crystal & space group & theory & remark & formation energy from the elements [eV atom⁻¹] \\
\hline
NiAlGe & F-43m & mBEEF & - & -0.50 \\
Mn3AlTe6 & Pm & DFT-LDA & doubtful: it includes the strain energy of another functional's geometry & -0.06 \\
Zr$_2$Pt$_3$SSe$_9$ & Cm & rev-vdW-DF2 & - & -0.76 \\
Ge2BiSe3 & C2/m & r2SCAN+rVV10 & - & -0.13 \\
Mg3S2Se & Cm & hybrid DFT (HSE06) & - & -1.50 \\
O$_2$BrF & Cc & PBEsol+D3 & - & -0.28 \\
Cr$_4$CoRh & F-43m & DFT-LDA & doubtful: it includes the strain energy of another functional's geometry & 0.11 \\
La$_3$NbO$_7$ & Pnma & DFT-LDA & doubtful: it includes the strain energy of another functional's geometry & -3.63 \\
Sc6Zn5Si & Cmmm & DFT (PBEsol) & - & -0.45 \\
niobium monosulfide & Fm-3m & DFT-LDA & - & -0.75 \\
BaSrCl$_4$ & P4/mmm & hybrid DFT (HSE06) & - & -2.70 \\
HgIn$_4$Sb$_4$Se & R3m & PET-OMat-S (machine-learned potential) & - & -0.14 \\
Y$_3$Cu$_4$Ge$_4$ & Immm & vdW-DF2 & doubtful: it includes the strain energy of another functional's geometry & -0.46 \\
Lu3Cu3SeS5 & P31m & DFT (PBEsol) & - & -1.36 \\
C$_{16}$H$_{28}$N$_2$S$_2$Zn & C2 & r2SCAN+D3(BJ) & - & -0.17 \\
Cd$_2$SSe & R-3m & DFT (r2SCAN) & - & -0.67 \\